First-principles data

Ti2SiGe (space group Pmmm), neutral germanium-site vacancy (VGe), 32-atom cell, from the pure elements | DFT (PBEsol) (remark: doubtful: it includes the strain energy of another functional's geometry) | energy of formation 2.34 eV
CdZn2STe2 (space group Cm), neutral tellurium-site vacancy (VTe) (next to 1 Cd and 3 Zn), 36-atom cell, from the pure elements | PET-OMat-S (machine-learned potential) | energy of formation 2.60 eV
Cd3Zn3S2Te4 (space group P3m1), neutral native sulfur interstitial (S_i), 36-atom cell, from the pure elements | PET-OMAD-S (machine-learned potential) | energy of formation 1.00 eV
Mg8S7Se (space group P3m1), neutral magnesium-site vacancy (VMg) (site 4 of 8), 48-atom cell, from the pure elements | DFT (PBE) | energy of formation 6.05 eV
SnSi7 (space group P3m1), neutral Si vacancy (site 3 of 7), 32-atom cell, Si-rich | DFT (PBEsol) | energy of formation 2.97 eV
ScAlN2 (space group C2/m), neutral aluminum-on-scandium antisite (AlSc) (site 1 of 2), 24-atom cell, from the pure elements | r2SCAN meta-GGA | energy of formation 1.45 eV
InAl5Sb6 (space group C222), neutral hydrogen in an interstitial position (H_i), 24-atom cell, from the pure elements | DFT (PBEsol) | energy of formation 1.20 eV
Ti2CN (space group R-3m), neutral titanium-site vacancy (VTi), 28-atom cell, from the pure elements | vdW-DF2 (remark: doubtful: it includes the strain energy of another functional's geometry) | energy of formation 4.24 eV
ScZr2CN2 (space group P3m1), neutral C vacancy, 24-atom cell, from the pure elements | MACE-MPA-0 (machine-learned potential) | energy of formation 1.43 eV
chalcopyrite ZnGeP2 (space group I-42d), neutral P-on-Ge antisite, 32-atom cell, from the pure elements | vdW-DF (remark: doubtful: it includes the strain energy of another functional's geometry) | energy of formation 1.26 eV
InGaSeTe, neutral Se-on-Te antisite in a sheet, 36-atom cell, from the pure elements | r2SCAN+rVV10 | energy of formation -0.72 eV
W3MoO12 (space group P4mm), neutral molybdenum-on-tungsten antisite (MoW) (site 1 of 3), 32-atom cell, from the pure elements | PET-OMAD-S (machine-learned potential) | energy of formation 0.95 eV
aluminium oxide (space group R-3), neutral aluminum-site vacancy (VAl) (site 3 of 3), 40-atom cell, O-rich | DFT (PBE) (remark: doubtful: it includes the strain energy of another functional's geometry) | energy of formation 3.45 eV
WMo3S5Se3 (space group Pm), neutral molybdenum-site vacancy (VMo) (next to 4 S and 2 Se), 24-atom cell, from the pure elements | PBE+D3(BJ) | energy of formation 5.82 eV
Al4AsSb3 (space group I-42m), neutral Sb-on-As antisite, 32-atom cell, from the pure elements | r2SCAN meta-GGA | energy of formation 0.73 eV
niobium(IV) selenide, neutral selenium-site vacancy (VSe) in a sheet, 36-atom cell, Se-rich | DFT-LDA | energy of formation 1.96 eV
NbW3S4Se4 (space group P3m1), neutral tungsten-site vacancy (VW) (site 2 of 3), 36-atom cell, from the pure elements | PBE+D3(BJ) | energy of formation 5.36 eV
Ta3V3B4 (space group P2/m), neutral vanadium-site vacancy (v_V) (6-fold site), 30-atom cell, from the pure elements | PET-OMAD-S (machine-learned potential) | energy of formation 4.94 eV
WMoO6 (space group P4mm), neutral molybdenum-site vacancy (VMo), 32-atom cell, from the pure elements | r2SCAN meta-GGA (remark: doubtful: it includes the strain energy of another functional's geometry) | energy of formation 19.26 eV
NbSeTe (space group Cm), neutral selenium-on-tellurium antisite (SeTe) (site 1 of 3), 27-atom cell, from the pure elements | DFT (PBE) (remark: doubtful: it includes the strain energy of another functional's geometry) | energy of formation -0.96 eV
Ge3Si7 (space group P1), neutral germanium-site vacancy (VGe) (site 2 of 3), 30-atom cell, Ge-rich | PET-OMat-S (machine-learned potential) | energy of formation 3.04 eV
2H-SiC (space group P63mc), neutral H interstitial, 48-atom cell, Si-rich | revTPSS (remark: doubtful: it includes the strain energy of another functional's geometry) | energy of formation 2.73 eV
GeSi9C2 (space group P1), neutral silicon-site vacancy (VSi) (site 9 of 9), 24-atom cell, from the pure elements | rev-vdW-DF2 (remark: doubtful: it includes the strain energy of another functional's geometry) | energy of formation 2.03 eV
AlBNP (space group P3m1), neutral nitrogen-site vacancy (VN), 36-atom cell, from the pure elements | PET-OMat-S+D3(BJ) (machine-learned potential) | energy of formation 3.48 eV